Simulation summary

formula; case; functional; remark; vertical transition level for charge -1 to -2 above the VBM of 4H-SiC [eV]; E(q = -2, geometry of q = -1) − E(q = -2, relaxed geometry) [eV]; vertical transition level for charge -2 to -1 above the VBM of 4H-SiC [eV]; E(q = -1, geometry of q = -2) − E(q = -1, relaxed geometry) [eV]; configuration coordinate displacement ΔQ for the -1/-2 transition [amu^½ Å]
V_Si near the interface of SiO₂ on the 4H polytype of SiC, (1-100) face; 3.7 Å into the 4H-SiC from interface 1, at a site bonded to 4 C; HSE06 hybrid DFT; "one site in one model; this method missed its lab check"; 2.73; 0.45; 1.89; 0.39; 1.2